Simulation summary

| crystal | symmetry | method | remark | result |
|---|---|---|---|---|
| C15 MgZn2 | Fd-3m | GGA-PBEsol | without LO-TO splitting | highest phonon wavenumber at q = 0 (without LO–TO splitting) 277 cm^-1 |
| ordered Zr$_{0.5}$Hf$_{0.5}$N | #59 | PET-OMat-S (machine-learned potential) | - | G$_{VRH}$ 132.9 GPa; Hill-averaged Young's modulus 337.3 GPa; Poisson's ratio (Hill) 0.269; speed of sound (longitudinal, polycrystalline) 6.367 km/s; transverse acoustic velocity v$_T$ in polycrystalline form 3.578 km/s; Debye temperature Θ$_D$ from the average sound velocity 519.1 K |